DFT results

[optB88-vdW//rev-vdW-DF2] adsorbed CH₂ on Ru(0001) bearing 1.3 preadsorbed 1,5-cyclooctadiene (cod) molecules per nm², 1.59 nm² cell, cod: 1,5-cyclooctadiene (remark: the same calculation in rev-vdW-DF2 missed its lab check on clean surfaces; the clean surface's cell may differ in width): change in E_ads with respect to the pristine surface (positive = less strongly bound) = 0.04 eV
[RPBE//rev-vdW-DF2] Al(C₂H₅)₃* on Al/Ni-terminated NiAl(110) bearing 0.6 pre-adsorbed N,N′-diisopropylacetamidinate (iPr-amd) ligands per nm², 1.64 nm² cell, iPr-amd: N,N'-diisopropylacetamidinate (remark: the same calculation in rev-vdW-DF2 missed its lab check on clean surfaces; the clean surface's cell may differ in width): change in E_ads with respect to the pristine surface (positive = less strongly bound) = 0.06 eV
[rev-vdW-DF2] Ir(cod)Cp adsorbed on Ir(211) precovered with 7.7 O per nm², 1.82 nm² cell, cod: 1,5-cyclooctadiene (remark: this method missed its lab check on clean surfaces; it binds differently on the clean surface): change in E_ads with respect to the pristine surface (positive = less strongly bound) = 2.02 eV
[RPBE//rev-vdW-DF2] atomic H on acac-precovered Rh(211) (1.7 acac/nm²), 1.78 nm² cell, acac: acetylacetonate (remark: the same calculation in rev-vdW-DF2 missed its lab check on clean surfaces; the clean surface's cell may differ in width): change in E_ads with respect to the pristine surface (positive = less strongly bound) = 0.00 eV
[RPBE//rev-vdW-DF2] Mo((CH3)3CN)2Cl2 adsorbed on Mo(110) precovered with 6.8 Cl per nm², 1.75 nm² cell (remark: the same calculation in rev-vdW-DF2 missed its lab check on clean surfaces; a ligand has nearly left the adsorbed molecule; an adsorbed state may be short-lived; it may split as it lands): change in E_ads with respect to the pristine surface (positive = less strongly bound) = 4.08 eV
[r2SCAN+rVV10//rev-vdW-DF2] SiH₃CH₃ adsorbed on Ni/Si-terminated NiSi(111) precovered with 1.9 (EtCp) per nm², 1.54 nm² cell (remark: the same calculation in rev-vdW-DF2 missed its lab check on clean surfaces; the clean surface's cell may differ in width; it binds differently on the clean surface): change in E_ads with respect to the pristine surface (positive = less strongly bound) = 0.00 eV